DFT results

Q: What does r2SCAN give for the (001) surface of Ru2Rh (C2/c) (8.5 Å film) (remark: doubtful: it includes the strain energy of another functional's geometry)?
A: The surface energy is 2.6 J/m².

In the lab, NbC (Fm-3m) shows a mean surface energy of 2.35 J/m².
Task: estimate the rev-vdW-DF2 result for the (110) surface of NbC (F-43m) (5.1 Å film) (remark: doubtful: it includes the strain energy of another functional's geometry).
Answer: surface energy 2.2 J/m²

Q: What does rSCAN give for a (11-20)-oriented B2AsSb surface (R3m) (3.5 Å film) (remark: doubtful: it includes the strain energy of another functional's geometry)?
A: The surface energy is 0.9 J/m².

Q: What does MACE-MPA-0 (machine-learned potential) give for the (100) surface of SrI2 (Pnma) (6.3 Å film)?
A: The surface energy is 0.1 J/m².

Q: What does PBE+D3(BJ) give for the (100) surface of Al5P3As2 (Imm2) (3.9 Å film) (remark: doubtful: it includes the strain energy of another functional's geometry)?
A: The surface energy is 0.9 J/m².

Task: estimate the LDA result for a (100)-oriented double perovskite strontium magnesium tungstate surface (I4/m) (11.0 Å film).
Answer: surface energy 1.6 J/m²

Task: estimate the rev-vdW-DF2 result for the (110) surface of Cs2PdPt2Se4 (Fmmm) (11.4 Å film) (remark: doubtful: it includes the strain energy of another functional's geometry).
Answer: surface energy 0.8 J/m²

Q: What does PBE+D3(BJ) give for a (111)-oriented cubic silver oxide surface (5.4 Å film) (remark: doubtful: it includes the strain energy of another functional's geometry)?
A: The surface energy is 0.7 J/m².

Task: estimate the PET-OMAD-S (machine-learned potential) result for the (100) surface of Hf3Ge2 (P4/mbm) (10.6 Å film).
Answer: surface energy 2.2 J/m²

Task: estimate the PET-OMat-S (machine-learned potential) result for a (110)-oriented WMoGeSi3 surface (P4mm) (6.8 Å film).
Answer: surface energy 1.8 J/m²

Task: estimate the PW91 result for the (110) face of ScGe (scandium monogermanide) (Cmcm) (11.1 Å film) (remark: doubtful: it includes the strain energy of another functional's geometry).
Answer: surface energy 1.6 J/m²

Q: What does PBE give for the (101) surface of Y2BiO2 (I4/mmm) (11.1 Å film) (remark: doubtful: it includes the strain energy of another functional's geometry)?
A: The surface energy is 0.9 J/m².

Task: estimate the PET-OMAD-S (machine-learned potential) result for the (11-20) surface of CaAl2PbSi (P3m1) (4.3 Å film).
Answer: surface energy 0.7 J/m²

Q: What does PBEsol give for a (11-20)-oriented ordered AlAs0.5Sb0.5 surface (P3m1) (4.2 Å film)?
A: The surface energy is 0.5 J/m².

Q: What does WC give for the (100) surface of NbP (I41md) (10.0 Å film) (remark: doubtful: it includes the strain energy of another functional's geometry)?
A: The surface energy is 2.9 J/m².

Task: estimate the PBE result for a (11-20)-oriented CdInAlO4 surface (R3m) (6.7 Å film).
Answer: surface energy 0.7 J/m²

Experiment gives W (Im-3m) a mean surface energy of 2.8 J/m² (solid-vapor surface).
Q: What does r2SCAN+rVV10 give for a (111)-oriented bcc tungsten surface (22.8 Å film) (remark: doubtful: it includes the strain energy of another functional's geometry)?
A: The surface energy is 4.1 J/m².

Task: estimate the PBEsol result for the (11-20) surface of VGe2Sb (R3m) (3.6 Å film).
Answer: surface energy 0.8 J/m²

Task: estimate the SevenNet-0 (machine-learned potential) result for the (100) surface of monoclinic AlNbO4 (C2/m) (17.4 Å film).
Answer: surface energy 1.3 J/m²

Task: estimate the MACE-MPA-0 (machine-learned potential) result for the (010) surface of ZrTiNbN3 (Imm2) (4.4 Å film).
Answer: surface energy 1.4 J/m²

Task: estimate the PBE result for a (100)-oriented TiTaGeSi3 surface (C2) (4.3 Å film).
Answer: surface energy 1.5 J/m²

Task: estimate the PET-OMat-S (machine-learned potential) result for the (001) face of Ti2N (dititanium nitride) (I4_1/amd) (10.9 Å film).
Answer: surface energy 1.9 J/m²

Q: What does PET-OMAD-S (machine-learned potential) give for the (11-20) surface of TiMoC (P3m1) (4.5 Å film)?
A: The surface energy is 3.2 J/m².

Q: What does PET-OMAD-S (machine-learned potential) give for a (11-20)-oriented wurtzite aluminum nitride surface (4.7 Å film)?
A: The surface energy is 2.4 J/m².